First-principles data

formula, space group, theory, rigidity modulus [GPa], Young's modulus (Y) [GPa], expt.
CoOs3, Pm-3m, r2SCAN meta-GGA, 239, 594, -
Mo3Si4, I4/mmm, r2SCAN meta-GGA, 81, 216, -
VFe4Co, P3m1, r2SCAN meta-GGA, 106, 262, -
W2Mo3Si3, Ibam, r2SCAN meta-GGA, 135, 346, -
BiGaSe3, P21/m, r2SCAN meta-GGA, 9, 23, -
NbAs, I4_1md, r2SCAN+rVV10, 99, 250, -
ZnGa4As4S, R3m, r2SCAN meta-GGA, 45, 112, -
Na2Sr2Cd15, R-3m, r2SCAN meta-GGA, 23, 59, -
Gd3InO6, R-3, r2SCAN+rVV10, 55, 146, -
Ag2CdSiTeS3, Cm, r2SCAN+rVV10, 16, 43, -
Nb5Rh, Cmmm, r2SCAN meta-GGA, 61, 165, -
half-Heusler MgNiSb, F-43m, DFT (PBEsol), 49, 125, -
fluorite-type FeSi2, -, r2SCAN meta-GGA, 37, 104, FeSi2 (Cmce): Young's modulus 205 GPa
cubic ScN, -, r2SCAN meta-GGA, 169, 401, -
ScNiGe, Pnma, r2SCAN meta-GGA, 69, 177, -
BaNi3V2O8(OH)2, R-3m, r2SCAN+U, 41, 108, -
Sr(SCN)2, C2/c, r2SCAN+rVV10, 17, 43, -
Ca2Mo3O8, P-1, r2SCAN+U, 48, 129, -
TlPb, R-3m, r2SCAN meta-GGA, 8, 23, -
gamma-Nb4N3, I4/mmm, DFT (PBEsol), 155, 398, -
Sr2Pt6Zn3, R-3c, r2SCAN meta-GGA, 38, 102, -
Ni5O6, C2/m, r2SCAN+U, 90, 228, -
Ti6Al2C, P-3m1, r2SCAN meta-GGA, 75, 189, -
orthorhombic GdAlO3, -, r2SCAN meta-GGA, 123, 307, "shear modulus 120 GPa (perovskite, isotropic aggregate)"
NaAuGe, Imm2, r2SCAN meta-GGA, 25, 65, -
MgRh2, P63/mmc, r2SCAN+rVV10, 59, 159, -
AlOF, Pnma, r2SCAN+rVV10, 60, 157, -
AgCu2SbS4, I-4, r2SCAN+rVV10, 22, 59, -
NdFe2Al, Pmma, r2SCAN meta-GGA, 47, 117, -
Y2FeCrO6, P2_1/c, r2SCAN meta-GGA, 97, 250, -
Mg2W3O8, P6_3mc, r2SCAN+U, 86, 224, -
NbZn2Al, P4/mmm, r2SCAN meta-GGA, 93, 227, -